DFT results

Q: What does B3LYP-D4/C-PCM give for the second intermediate in the aqueous cleavage of the Si-O bond of Si(OCH2CH3)3-OCH2CH3 by water (3 further explicit waters, in pure water, associative path; at this point: adduct)?
A: The interatomic distance r(Si-O) for the bond to the departing group is 1.776 Å.

Q: What does B3LYP-D4/C-PCM give for the second transition state in the aqueous cleavage of the Si-O bond of Si(OH)3-OH by H2PO4⁻ (3 further explicit waters, etchant at 1 mol/L, associative path; at this point: Si-O breaks)?
A: The interatomic distance r(Si-O) for the bond to the departing group is 2.218 Å and the imaginary frequency magnitude is 103 cm-1.

Q: What does B3LYP-D4/C-PCM give for the second transition state for Si–O bond breaking in SiO$_{2}$ etching by liquid water (cluster model SiF$_{3}$-OSi(OH)$_{3}$) (3 further explicit waters, in pure water, associative path; at this point: H transfer)?
A: The interatomic distance r(Si-O) for the bond to the departing group is 1.643 Å and the imaginary frequency magnitude is 524 cm-1.

Q: What does B3LYP-D4/C-PCM give for the intermediate in the aqueous cleavage of the Si-O bond of Si(OSiH3)2(CH3)-OSiH3 (a cluster model of a low-k organosilicate) by water (helped by H2SO4) (3 further explicit waters, etchant at 1 mol/L, its parts already together, associative path; at this point: adduct)?
A: The interatomic distance r(Si-O) for the bond to the departing group is 2.006 Å.

Q: What does B3LYP-D4/C-PCM give for the first transition state in the aqueous cleavage of the Si-O bond of Si(OSiH3)3-OH (a cluster model of SiO2) by NH3 (3 further explicit waters, etchant at 1 mol/L, associative path; at this point: Si-N forms)?
A: The interatomic distance r(Si-O) for the bond to the departing group is 1.634 Å, the imaginary frequency magnitude is 100 cm-1, the forming Si–N bond distance is 2.625 Å and the angle between the forming bond and the leaving-group bond is 81 deg.

Q: What does B3LYP-D4/C-PCM give for the intermediate in the aqueous cleavage of the Si-O bond of Si-OH at a corner of the cube Si8O12, whose other corners bear H (a cluster model of SiO2) by HF2⁻ (3 further explicit waters, etchant at 1 mol/L, associative path; at this point: adduct)?
A: The interatomic distance r(Si-O) for the bond to the departing group is 1.774 Å, the silicon–fluorine distance in the new bond is 1.826 Å and the angle of the new bond relative to the bond to the leaving group is 179 deg.

Task: estimate the B3LYP-D4/C-PCM result for the intermediate in the aqueous cleavage of the Si-O bond of SiF-O at a corner of the cage Si4O6, whose other corners bear H (a cluster model of SiO2) by HF (3 further explicit waters, etchant at 1 mol/L, associative path; at this point: adduct).
Answer: interatomic distance r(Si-O) for the bond to the departing group 1.692 Å

Q: What does B3LYP-D4/C-PCM give for the first transition state in the aqueous cleavage of the Si-O bond of Si(OH)F2-OSi(OH)3 (a cluster model of SiO2) by HF with H3O⁺ (3 further explicit waters, etchant at 1 mol/L, its parts already together, associative path; at this point: Si-F forms)?
A: The interatomic distance r(Si-O) for the bond to the departing group is 1.617 Å, the imaginary frequency magnitude is 187 cm-1, the forming Si–F bond distance is 2.231 Å and the angle between the forming bond and the leaving-group bond is 83 deg.

Q: What does B3LYP-D4/C-PCM give for the first transition state in the aqueous cleavage of the Si-O bond of Si(OSiH3)2(OH)-OSiH3 (a cluster model of SiO2) by water (helped by NH4⁺) (3 further explicit waters, etchant at 1 mol/L, associative path; at this point: Si-O forms and 2 H transfers)?
A: The interatomic distance r(Si-O) for the bond to the departing group is 1.673 Å, the imaginary frequency magnitude is 449 cm-1, the forming Si–O bond distance is 1.820 Å and the angle between the forming bond and the leaving-group bond is 86 deg.

Q: What does B3LYP-D4/C-PCM give for the third transition state in the aqueous cleavage of the Si-O bond of Si(OH)F2-OSiH3 (a cluster model of SiO2) by H2F3⁻ (3 further explicit waters, etchant at 1 mol/L, associative path; at this point: Si-F forms and H transfer)?
A: The interatomic distance r(Si-O) for the bond to the departing group is 1.647 Å, the imaginary frequency magnitude is 52 cm-1, the forming Si–F bond distance is 2.872 Å and the angle between the forming bond and the leaving-group bond is 179 deg.

Task: estimate the B3LYP-D4/C-PCM result for the second transition state in the aqueous cleavage of the Si-O bond of Si(OH)3-OH by two HF (3 further explicit waters, etchant at 1 mol/L, its parts already together, associative path; at this point: 3 H transfers).
Answer: interatomic distance r(Si-O) for the bond to the departing group 1.871 Å and imaginary frequency magnitude 529 cm-1

Q: What does B3LYP-D4/C-PCM give for the second intermediate in the aqueous cleavage of the Si-O bond of Si(OSiH3)(OH)2-OSiH3 (a cluster model of SiO2) by HF2⁻ with NH4⁺ (3 further explicit waters, etchant at 1 mol/L, its parts already together, associative path; at this point: adduct)?
A: The interatomic distance r(Si-O) for the bond to the departing group is 1.999 Å, the silicon–fluorine distance in the new bond is 1.679 Å and the angle of the new bond relative to the bond to the leaving group is 177 deg.

Q: What does B3LYP-D4/C-PCM give for the intermediate in the aqueous cleavage of the Si-O bond of Si(OH)2-O in the ring Si(OH)2O(SiH2O)3 (a cluster model of SiO2) by OH⁻ (3 further explicit waters, etchant at 1 mol/L, associative path; at this point: adduct)?
A: The interatomic distance r(Si-O) for the bond to the departing group is 1.692 Å.

Task: estimate the B3LYP-D4/C-PCM result for the second transition state in the aqueous cleavage of the Si-O bond of Si(OH)F2-OH by OH⁻ (3 further explicit waters, etchant at 1 mol/L, associative path; at this point: Si-O breaks and 2 H transfers).
Answer: interatomic distance r(Si-O) for the bond to the departing group 2.196 Å and imaginary frequency magnitude 186 cm-1

Task: estimate the B3LYP-D4/C-PCM result for the second saddle point on the path by which F⁻ cleaves the Si–O bond of the SiO$_{2}$ model compound Si(OSiH$_{3}$)(OH)F-OSiH$_{3}$ in water (3 further explicit waters, etchant at 1 mol/L, associative path; at this point: Si-O breaks).
Answer: interatomic distance r(Si-O) for the bond to the departing group 2.722 Å and imaginary frequency magnitude 74 cm-1

Q: What does B3LYP-D4/C-PCM give for the third transition state in the aqueous cleavage of the Si-O bond of Si(OH)2F-OSiH3 (a cluster model of SiO2) by acid hydrolysis with H3O⁺ (6 further explicit waters, etchant at 1 mol/L, associative path; at this point: 2 H transfers)?
A: The interatomic distance r(Si-O) for the bond to the departing group is 1.852 Å and the imaginary frequency magnitude is 602 cm-1.

Task: estimate the B3LYP-D4/C-PCM result for the third transition state in the aqueous cleavage of the Si-O bond of SiH(OSiH3)2-OSiH3 (a cluster model of hydrogen silsesquioxane) by water (3 further explicit waters, in pure water, associative path; at this point: Si-O breaks and H transfer).
Answer: interatomic distance r(Si-O) for the bond to the departing group 1.899 Å and imaginary frequency magnitude 539 cm-1

Task: estimate the B3LYP-D4/C-PCM result for the first transition state in the aqueous cleavage of the Si-O bond of Si(CH=CH2)(OH)2-OSiH3 (a cluster model of a low-k film or a silane's monolayer) by F⁻ (3 further explicit waters, etchant at 1 mol/L, associative path; at this point: Si-F forms).
Answer: interatomic distance r(Si-O) for the bond to the departing group 1.695 Å, imaginary frequency magnitude 113 cm-1, forming Si–F bond distance 2.148 Å and angle between the forming bond and the leaving-group bond 175 deg

Task: estimate the B3LYP-D4/C-PCM result for the second intermediate in the aqueous cleavage of the Si-O bond of Si(CH3)(OH)2-OSiH3 (a cluster model of a low-k organosilicate) by HF with HCl (3 further explicit waters, etchant at 1 mol/L, its parts already together, associative path; at this point: adduct).
Answer: interatomic distance r(Si-O) for the bond to the departing group 1.937 Å, silicon–fluorine distance in the new bond 1.690 Å and angle of the new bond relative to the bond to the leaving group 171 deg

Task: estimate the B3LYP-D4/C-PCM result for the first intermediate in the aqueous cleavage of the Si-O bond of Si-OH at a corner of the cage Si4O6, whose other corners bear H (a cluster model of SiO2) by HF with H3O⁺ (3 further explicit waters, etchant at 1 mol/L, its parts already together, associative path; at this point: adduct).
Answer: interatomic distance r(Si-O) for the bond to the departing group 1.688 Å, silicon–fluorine distance in the new bond 1.711 Å and angle of the new bond relative to the bond to the leaving group 86 deg

Task: estimate the B3LYP-D4/C-PCM result for the third transition state in the aqueous cleavage of the Si-O bond of Si(OH)2-O in the ring Si(OH)2O(SiH2O) (a cluster model of strained SiO2) by OH⁻ (3 further explicit waters, etchant at 1 mol/L, associative path; at this point: 2 H transfers).
Answer: interatomic distance r(Si-O) for the bond to the departing group 1.826 Å and imaginary frequency magnitude 891 cm-1

Q: What does B3LYP-D4/C-PCM give for the intermediate in the aqueous cleavage of the Si-O bond of Si(OH)3-OSi(OH)3 (a cluster model of SiO2) by water (no further explicit waters, etchant at 1 mol/L, associative path; at this point: adduct)?
A: The interatomic distance r(Si-O) for the bond to the departing group is 1.737 Å.

Q: What does ωB97X-D3(BJ) give for the CH$_{3}$CH$_{2}$OH···Si(NH$_{2}$)$_{4}$ reactant complex on the gas-phase pathway to NH$_{3}$ + Si(NH$_{2}$)$_{3}$(OCH$_{2}$CH$_{3}$) (singlet; second reactant: a molecular model of an amino group; surface modeled: silicon nitride)?
A: The r(Si–O) for the bond made in the reaction is 3.58 Å and the Mayer bond order (MBO) of the Si–O bond created during the reaction is 0.00.

Task: estimate the B3LYP-D4/C-PCM result for the sixth intermediate in the aqueous cleavage of the Si-O bond of SiF3-OSi(NH2)3 (a cluster model of silicon oxynitride) by HF2⁻ (3 further explicit waters, etchant at 1 mol/L, associative path; at this point: adduct).
Answer: interatomic distance r(Si-O) for the bond to the departing group 1.893 Å

Q: What does B3LYP-D4/C-PCM give for the second transition state in the aqueous cleavage of the Si-O bond of Si(OH)F2-OSiH3 (a cluster model of SiO2) by acetic acid (3 further explicit waters, etchant at 1 mol/L, associative path; at this point: Si-O breaks and 2 H transfers)?
A: The interatomic distance r(Si-O) for the bond to the departing group is 2.316 Å and the imaginary frequency magnitude is 112 cm-1.

Task: estimate the B3LYP-D4/C-PCM result for the third transition state in the aqueous cleavage of the Si-O bond of Si(OSiH3)(OH)2-OSiH3 (a cluster model of SiO2) by HF with acetic acid (3 further explicit waters, etchant at 1 mol/L, its parts already together, associative path; at this point: Si-O breaks).
Answer: interatomic distance r(Si-O) for the bond to the departing group 2.265 Å and imaginary frequency magnitude 124 cm-1

Task: estimate the B3LYP-D4/C-PCM result for the second saddle point on the path by which F⁻ cleaves the Si–O bond of the SiO$_{2}$ model compound SiF$_{3}$-OSiH$_{3}$ in water (3 further explicit waters, etchant at 1 mol/L, associative path; at this point: Si-O forms).
Answer: interatomic distance r(Si-O) for the bond to the departing group 1.682 Å, imaginary frequency magnitude 85 cm-1, forming Si–O bond distance 2.972 Å and angle between the forming bond and the leaving-group bond 75 deg

Q: What does B3LYP-D4/C-PCM give for the intermediate in the aqueous cleavage of the Si-O bond of Si(OH)3-OSiH3 (a cluster model of SiO2) by water (helped by NH3) (3 further explicit waters, etchant at 1 mol/L, associative path; at this point: adduct)?
A: The interatomic distance r(Si-O) for the bond to the departing group is 1.777 Å.

Task: estimate the B3LYP-D4/C-PCM result for the fourth intermediate in the aqueous cleavage of the Si-O bond of Si(NH2)3-OSiH3 (a cluster model of silicon oxynitride) by water (3 further explicit waters, in pure water, associative path; at this point: adduct).
Answer: interatomic distance r(Si-O) for the bond to the departing group 1.756 Å

Q: What does B3LYP-D4/C-PCM give for the first transition state in the aqueous cleavage of the Si-O bond of Si(OSiH3)(OH)2-OSiH3 (a cluster model of SiO2) by acid hydrolysis with H3O⁺ (3 further explicit waters, etchant at 1 mol/L, associative path; at this point: Si-O forms)?
A: The interatomic distance r(Si-O) for the bond to the departing group is 1.665 Å, the imaginary frequency magnitude is 114 cm-1, the forming Si–O bond distance is 2.265 Å and the angle between the forming bond and the leaving-group bond is 178 deg.

Q: What does B3LYP-D4/C-PCM give for the third intermediate in the aqueous cleavage of the Si-O bond of Si(OH)2-O in the ring Si(OH)2O(SiH2O)4 (a cluster model of SiO2) by HF with H3O⁺ (3 further explicit waters, etchant at 1 mol/L, its parts already together, associative path; at this point: adduct)?
A: The interatomic distance r(Si-O) for the bond to the departing group is 1.898 Å, the silicon–fluorine distance in the new bond is 1.690 Å and the angle of the new bond relative to the bond to the leaving group is 178 deg.

Task: estimate the B3LYP-D4/C-PCM result for the first transition state in the aqueous cleavage of the Si-O bond of Si(OH)3-OSiH3 (a cluster model of SiO2) by OH⁻ with N(CH3)4⁺ (3 further explicit waters, etchant at 1 mol/L, its parts already together, associative path; at this point: Si-O forms).
Answer: interatomic distance r(Si-O) for the bond to the departing group 1.668 Å, imaginary frequency magnitude 175 cm-1, forming Si–O bond distance 2.402 Å and angle between the forming bond and the leaving-group bond 177 deg